Calculated properties

With r²SCAN+rVV10, we obtain for a (111) superlattice of rock-salt MgO and BeO (3 and 1 cation planes in turn, stress-free, space group C2/m, pseudocubic axes a ≤ b ≤ c) (remark: this method missed its lab check; the rock-salt cell is probably only metastable) a soft-mode wavenumber along a of 403 cm-1, a soft-mode frequency along the b axis of 186 cm-1, a soft-mode frequency along the c axis of 186 cm-1, a ratio of the soft-mode dielectric strength to the ionic permittivity along a of 0.10, a proportion of the ionic dielectric response along b arising from the soft phonon of 0.12 and a ratio of the soft-mode dielectric strength to the ionic permittivity along c of 0.12.

Calculations on oxygen-deficient B-doped rutile TiO2 (2 Ti-site B and 1 O vacancy in 16 f.u.) (most stable of the configurations tested, unstressed P1 structure, axes as in ideal rutile with a ≤ b) with r²SCAN+rVV10 (remark: this method missed its lab check; the cell is polar, so this may be a frozen ferroelectric's response; undoped rutile TiO2 comes out much too soft) yield a soft-mode wavenumber along a of 86 cm-1, a soft-mode frequency along the b axis of 86 cm-1, a soft-mode frequency along the c axis of 137 cm-1, a ratio of the soft-mode dielectric strength to the ionic permittivity along a of 0.13, a proportion of the ionic dielectric response along b arising from the soft phonon of 0.22 and a ratio of the soft-mode dielectric strength to the ionic permittivity along c of 0.27.

Calculations on MgO with the sodium chloride structure ((111) film clamped to the lattice of TiN, space group R-3m, pseudocubic axes a ≤ b ≤ c) with LDA (remark: the same calculation in r2SCAN+rVV10 missed its lab check; functionals give different space groups; r2SCAN+rVV10 missed a lab check of how strain shifts anatase's soft mode) yield a soft-mode wavenumber along a of 409 cm-1, a soft-mode frequency along the b axis of 409 cm-1, a soft-mode frequency along the c axis of 409 cm-1, a ratio of the soft-mode dielectric strength to the ionic permittivity along a of 0.33, a proportion of the ionic dielectric response along b arising from the soft phonon of 0.33 and a ratio of the soft-mode dielectric strength to the ionic permittivity along c of 0.33.

With LDA, we obtain for rutile-structured TiO2 with N-for-O substitutions and O vacancies (2 and 1, respectively, per 16 f.u.) (lowest in energy of the arrangements tried, relaxed to σij = 0, Cm space group, indexed on the ideal rutile cell with a ≤ b) (remark: the same calculation in r2SCAN+rVV10 missed its lab check; the cell is polar, so this may be a frozen ferroelectric's response; undoped rutile TiO2 comes out much too soft) a soft-mode wavenumber along a of 57 cm-1, a soft-mode frequency along the b axis of 57 cm-1, a soft-mode frequency along the c axis of 57 cm-1, a ratio of the soft-mode dielectric strength to the ionic permittivity along a of 0.20, a proportion of the ionic dielectric response along b arising from the soft phonon of 0.20 and a ratio of the soft-mode dielectric strength to the ionic permittivity along c of 0.41.

Calculations on perovskite-type LaScO3 (space group Pnma, zero stress, pseudocubic axes with a ≤ b ≤ c) with LDA (remark: the same calculation in r2SCAN+rVV10 missed its lab check) yield a soft-mode wavenumber along a of 142 cm-1, a soft-mode frequency along the b axis of 162 cm-1, a soft-mode frequency along the c axis of 162 cm-1, a ratio of the soft-mode dielectric strength to the ionic permittivity along a of 0.60, a proportion of the ionic dielectric response along b arising from the soft phonon of 0.29 and a ratio of the soft-mode dielectric strength to the ionic permittivity along c of 0.29.

With r²SCAN+rVV10, we obtain for a (001) superlattice of rutile TiO2 and HfO2 (1 and 3 cation planes in turn, stress-free, space group Cmmm, the ideal rutile cell's axes a ≤ b) (remark: this method missed its lab check; undoped rutile TiO2 comes out much too soft) a soft-mode wavenumber along a of 182 cm-1, a soft-mode frequency along the b axis of 182 cm-1, a soft-mode frequency along the c axis of 90 cm-1, a ratio of the soft-mode dielectric strength to the ionic permittivity along a of 0.37, a proportion of the ionic dielectric response along b arising from the soft phonon of 0.37 and a ratio of the soft-mode dielectric strength to the ionic permittivity along c of 0.27.

Calculations on a superlattice built from repeated rutile TiO2/ZrO2 (101) bilayers (1/1 periodicity in cation planes, stress-free cell of Pc symmetry, with a, b and c following the ideal rutile axes) with PBEsol (remark: the same calculation in r2SCAN+rVV10 missed its lab check; the cell is polar, so this may be a frozen ferroelectric's response; undoped rutile TiO2 comes out much too soft) yield a soft-mode wavenumber along a of 92 cm-1, a soft-mode frequency along the b axis of 194 cm-1, a soft-mode frequency along the c axis of 201 cm-1, a ratio of the soft-mode dielectric strength to the ionic permittivity along a of 0.19, a proportion of the ionic dielectric response along b arising from the soft phonon of 0.42 and a ratio of the soft-mode dielectric strength to the ionic permittivity along c of 0.12.

With LDA, we obtain for a (110) superlattice of perovskite SrTiO3 and SrHfO3 (1 and 1 cation planes in turn, stress-free, space group P21, pseudocubic axes a ≤ b) (remark: the same calculation in r2SCAN+rVV10 missed its lab check; the cell is polar, so this may be a frozen ferroelectric's response; omits the quantum motion that keeps real SrTiO3 non-polar) a soft-mode wavenumber along a of 101 cm-1, a soft-mode frequency along the b axis of 141 cm-1, a soft-mode frequency along the c axis of 137 cm-1, a ratio of the soft-mode dielectric strength to the ionic permittivity along a of 0.10, a proportion of the ionic dielectric response along b arising from the soft phonon of 0.11 and a ratio of the soft-mode dielectric strength to the ionic permittivity along c of 0.15.

Calculations on a (111) superlattice of perovskite SrTiO3 and CaHfO3 (2 and 2 cation planes in turn, stress-free, space group R3, pseudocubic axes a ≤ b ≤ c) with PBEsol (remark: the same calculation in r2SCAN+rVV10 missed its lab check; the cell is polar, so this may be a frozen ferroelectric's response; omits the quantum motion that keeps real SrTiO3 non-polar) yield a soft-mode wavenumber along a of 196 cm-1, a soft-mode frequency along the b axis of 181 cm-1, a soft-mode frequency along the c axis of 196 cm-1, a ratio of the soft-mode dielectric strength to the ionic permittivity along a of 0.13, a proportion of the ionic dielectric response along b arising from the soft phonon of 0.12 and a ratio of the soft-mode dielectric strength to the ionic permittivity along c of 0.11.

Calculations on oxygen-deficient Al-doped rutile TiO2 (2 Ti-site Al and 1 O vacancy in 8 f.u.) (lowest in energy of the arrangements tried, relaxed to σij = 0, Cm space group, indexed on the ideal rutile cell with a ≤ b) with PBEsol (remark: the same calculation in r2SCAN+rVV10 missed its lab check; a lower form of the rutile cell exists; undoped rutile TiO2 comes out much too soft) yield a soft-mode wavenumber along a of 264 cm-1, a soft-mode frequency along the b axis of 264 cm-1, a soft-mode frequency along the c axis of 129 cm-1, a ratio of the soft-mode dielectric strength to the ionic permittivity along a of 0.17, a proportion of the ionic dielectric response along b arising from the soft phonon of 0.17 and a ratio of the soft-mode dielectric strength to the ionic permittivity along c of 0.42.

Calculations on TiO2 with a rutile-type crystal structure (film orientation: (001), biaxial strain: -1%, space group: P42/mnm, axes: ideal rutile cell with a ≤ b) with LDA (remark: the same calculation in r2SCAN+rVV10 missed its lab check; r2SCAN+rVV10 missed a lab check of how strain shifts anatase's soft mode; undoped rutile TiO2 comes out much too soft) yield a soft-mode wavenumber along a of 144 cm-1, a soft-mode frequency along the b axis of 144 cm-1, a soft-mode frequency along the c axis of 141 cm-1, a ratio of the soft-mode dielectric strength to the ionic permittivity along a of 0.96, a proportion of the ionic dielectric response along b arising from the soft phonon of 0.96 and a ratio of the soft-mode dielectric strength to the ionic permittivity along c of 1.

Calculations on perovskite-type SrHfO3 ((001) thin film at a biaxial misfit strain of +3%, Pnma symmetry, a ≤ b in pseudocubic notation) with PBEsol (remark: the same calculation in r2SCAN+rVV10 missed its lab check; r2SCAN+rVV10 missed a lab check of how strain shifts anatase's soft mode) yield a soft-mode wavenumber along a of 86 cm-1, a soft-mode frequency along the b axis of 86 cm-1, a soft-mode frequency along the c axis of 108 cm-1, a ratio of the soft-mode dielectric strength to the ionic permittivity along a of 0.20, a proportion of the ionic dielectric response along b arising from the soft phonon of 0.20 and a ratio of the soft-mode dielectric strength to the ionic permittivity along c of 0.39.